Calculated properties

Task: estimate the rev-vdW-DF2//r²SCAN+rVV10 result for MoCl5 adsorbed on a full inhibitor layer of pinacolborane (bound by HBpin → BC6H12O2* + ½ H2; 2.7 per nm²) on clean W(110) (1.48 nm² cell) (remark: not checked against measurements; it binds more strongly between the inhibitors; the adsorbed precursor is ionized, so this holds only at about one per cell).
Answer: non-dissociative adsorption energy (negative if bound) -1.81 eV

Q: What does transition-state theory on rev-vdW-DF2//r²SCAN+rVV10 give for the reaction O-H* + MoCl5 → O-MoCl4* + HCl at a full inhibitor layer of butanethiol (bound by BuSH + OH* → C4H9S* + H2O; 3.1 per nm²), less one molecule per cell, on amorphous Ta2O5 with 4.7×10¹⁴ OH/cm² (1.27 nm² cell, gas at 10 Pa) (remark: not checked against measurements; from a constrained structure, not a true saddle; one patch of a glass that a learned potential made; the products lie above the transition state; the slab has a lower form; with estimated vibrations)?
A: The log10 of the first-order rate constant for reaction of the adsorbed species, in s⁻¹, at 400 °C is 6.0.

Task: estimate the transition-state theory on rev-vdW-DF2//r²SCAN+rVV10 result for TiBr4 adsorbed on a full inhibitor layer of (dimethylamino)trimethylsilane (bound by SiMe3(NMe2) → SiC5H14N* + ½ H2; 1.9 per nm²) on clean Ru(0001) (1.57 nm² cell) (remark: not checked against measurements; it binds more strongly between the inhibitors; the adsorbed precursor is ionized, so this holds only at about one per cell; with estimated vibrations).
Answer: Arrhenius activation energy for molecular desorption (400 °C) 0.49 eV, log10 of the molecular desorption rate constant in s⁻¹ at 250 °C 12.0 and log10 of the molecular desorption rate constant in s⁻¹ at 400 °C 13.1

Q: What does r²SCAN+rVV10 give for the reaction MoO2Cl2 → MoOCl2* + O* on bare Rh(111) (0.99 nm² cell) (remark: r2SCAN+rVV10's magnetism here may be an artefact)?
A: The QTAIM charge of the reacting Rh atom at the transition state is 0.05 e, the QTAIM charge of the reacting Mo atom at the transition state is 1.79 e and the QTAIM charge of the reacting O atom at the transition state is -0.80 e.

Task: estimate the transition-state theory on HSE06-D3(BJ)//r²SCAN+rVV10 result for tetrakis(dimethylamido)hafnium adsorbed on a full inhibitor layer of butyltrihydroxysilane (bound by Si(nBu)(OH)3 + OH* → SiC4H11O3* + H2O; 4.2 per nm²), less one molecule per cell, on amorphous HfO2 with 6.7 OH per nm² (1.19 nm² cell, gas at 10 Pa) (remark: not checked against measurements; one patch of a glass that a learned potential made; the reference layer relaxed to a lower form; with estimated vibrations).
Answer: log10 θeq of the intact molecule at 250 °C, neglecting reactions -6.7

Q: What does transition-state theory on optB88-vdW//r²SCAN+rVV10 give for HfCl4 adsorbed on a full inhibitor layer of butanethiol (bound by BuSH → C4H9S* + ½ H2; 5.9 per nm²), less one molecule per cell, on clean Cu(100) (1.01 nm² cell, gas at 10 Pa) (remark: not checked against measurements; the adsorbed precursor has a lower state, perhaps behind a barrier; the reference layer relaxed to a lower form; with estimated vibrations)?
A: The log10 θeq of the intact molecule at 250 °C, neglecting reactions is -7.8.

Task: estimate the optB88-vdW//r²SCAN+rVV10 result for the reaction [C4H9S]* + HfCl4 → Cl* + [C4H9S]HfCl3* at a full inhibitor layer of butanethiol (bound by BuSH → C4H9S* + ½ H2; 5.0 per nm²), less one molecule per cell, on Mo(110), with half a layer of O in threefold hollows (2×1) (1.82 nm² cell) (remark: not checked against measurements; the reference layer relaxed to a lower form; the top may be a constrained point on the way into the layer).
Answer: energy of the transition state with respect to the separated reactants -0.32 eV

Q: What does transition-state theory on rev-vdW-DF2//r²SCAN+rVV10 give for the reaction Ru(tmm)(CO)3 → Ru(tmm)(CO)2* + CO* (Ru(tmm)(CO)3 = tricarbonyl(trimethylenemethane)ruthenium) at a full inhibitor layer of diethyl sulfide (bound by Et2S → C2H5S* + C2H5*; 2.2 per nm²), less one molecule per cell, on bare TiN(100) slab (1.78 nm² cell, gas at 10 Pa) (remark: not checked against measurements; from a constrained structure, not a true saddle; the product can fall back, so it assumes a further step that takes 1 s; with estimated vibrations)?
A: The log₁₀ of the net reaction rate per surface site (s⁻¹) at 150 °C, side reactions ignored is -5.3, the log₁₀ of the net reaction rate per surface site (s⁻¹) at 250 °C, side reactions ignored is -6.9 and the log₁₀ of the net reaction rate per surface site (s⁻¹) at 350 °C, side reactions ignored is -7.9.

Q: What does transition-state theory on rev-vdW-DF2//r²SCAN+rVV10 give for the reaction Ru(tmm)(CO)3 → C7H5O3Ru* + H* (by C-H scission; Ru(tmm)(CO)3 = tricarbonyl(trimethylenemethane)ruthenium) at a full inhibitor layer of aniline (bound by aniline → aniline*; 1.3 per nm²), less one molecule per cell, on clean Ir(111) (1.59 nm² cell, gas at 10 Pa) (remark: not checked against measurements; with estimated vibrations)?
A: The Arrhenius activation energy of the reaction from the adsorbed state at 250 °C is 0.07 eV, the log10 of the first-order rate constant for reaction of the adsorbed species, in s⁻¹, at 250 °C is 12.4, the log kb (base 10, backward reaction, s⁻¹) at 250 °C is 9.4 and the log10 of the reactive sticking probability at 250 °C is 0.0.

Task: estimate the ωB97M-V//r²SCAN+rVV10 result for the reaction Mo(CO)3(cht·H)* + H2 → MoH(CO)3* + cht·H2 on amorphous TiO2 surface with 4.1 OH per nm², after Mo(cht)(CO)3 adsorption via H transfer from O-H* to cht, giving O-Mo(CO)3(cht·H)* (1.46 nm² cell) (remark: not checked against measurements; one patch of a glass that a learned potential made).
Answer: activation barrier from the adsorbed state 1.18 eV, energy of the transition state with respect to the separated reactants 1.03 eV, ΔE, separated reactants → adsorbed products 0.00 eV, ΔE_rxn (separated reactants → separated products) 0.98 eV, reaction energy including product desorption, relative to the separated reactants, with the surface annealed 0.31 eV and energy of desorption of the volatile product 0.98 eV

Q: What does HSE06-D3(BJ)//r²SCAN+rVV10 give for the reaction O-H* + HfCl4 → O-HfCl3* + HCl at a full inhibitor layer of benzoic acid (bound by PhCOOH + OH* → C7H5O2* + H2O; 3.4 per nm²) on amorphous SiO2 with 4.1×10¹⁴ OH/cm² (1.45 nm² cell) (remark: not checked against measurements; one patch of a glass that a learned potential made; the slab has a lower form)?
A: The energy of the transition state with respect to the separated reactants is 1.07 eV, the activation barrier from the adsorbed state is 2.12 eV, the inhibitor-induced shift in transition-state energy (inhibited minus uninhibited surface, each at its best site) is 1.80 eV, the ΔE, separated reactants → adsorbed products is 1.01 eV and the ΔE_rxn (separated reactants → separated products) is 0.53 eV.

Task: estimate the transition-state theory on r²SCAN+rVV10 result for dicarbonyl(methylcyclopentadienyl)(nitrosyl)molybdenum adsorbed on amorphous WO3 with 4.1 OH/nm² (model of the native oxide on W) (1.46 nm² cell) (remark: not checked against measurements; one patch of a glass that a learned potential made).
Answer: Arrhenius activation energy for molecular desorption (250 °C) 0.76 eV, log10 of the frequency factor for molecular desorption in s⁻¹ at 250 °C 18.0, log10 of the molecular desorption rate constant in s⁻¹ at 150 °C 8.9, log10 of the molecular desorption rate constant in s⁻¹ at 250 °C 10.6, log10 of the molecular desorption rate constant in s⁻¹ at 350 °C 11.8 and log10 of the molecular desorption rate constant in s⁻¹ at 450 °C 12.6

Q: What does r²SCAN+rVV10 give for the reaction O-H* + Ru(acac)3 → O-Ru(acac)2* + Hacac (Ru(acac)3 = tris(acetylacetonato)ruthenium) on amorphous Al2O3 with 7.2×10¹⁴ OH/cm² (2.22 nm² cell) (remark: one patch of a glass that a learned potential made; other bonds change too; the product isn't quite the equation's; the slab has a lower form)?
A: The product-state length of the newly formed Ru–O bond is 2.00 Å.

Task: estimate the r²SCAN+rVV10 result for H2 adsorbed on a full inhibitor layer of pyridine (bound by pyridine → C5H4N* + ½ H2; 4.2 per nm²) on clean Pt(111) (1.67 nm² cell).
Answer: minimum adsorbate–surface H–H distance 2.43 Å and net QTAIM (Bader) charge of the adsorbed species 0.00 e

Task: estimate the transition-state theory on r²SCAN+rVV10 result for Mo(CO)6 adsorbed on hydroxylated wurtzite ZnO(0001), with 5.6 bridging OH per nm² (1.08 nm² cell, gas at 10 Pa) (remark: not checked against measurements; the polar slab has an unscreened field).
Answer: log10 θeq of the intact molecule at 250 °C, neglecting reactions -8.1

Q: What does transition-state theory on r²SCAN+rVV10 give for the reaction O-[C6H11]* + Hf(NMe2)4 → O-Hf(NMe2)3* + [C6H11]NMe2* (Hf(NMe2)4 = tetrakis(dimethylamido)hafnium) at a full inhibitor layer of 3-hexyne (bound by hexyne + H* → C6H11*; 2.8 per nm²) on native oxide of Co metal (wurtzite CoO(0001) model, 5.7 bridging OH groups per nm²) (1.40 nm² cell, gas at 10 Pa) (remark: not checked against measurements; from a constrained structure, not a true saddle; other bonds change too; with estimated vibrations)?
A: The Arrhenius activation energy of the reaction from the adsorbed state at 250 °C is 3.74 eV, the log₁₀ of the Arrhenius prefactor for the surface reaction starting from the adsorbed state, in s⁻¹, at 250 °C is 9.9, the log10 of the first-order rate constant for reaction of the adsorbed species, in s⁻¹, at 250 °C is -26.2 and the log10 of the reactive sticking probability at 250 °C is -40.4.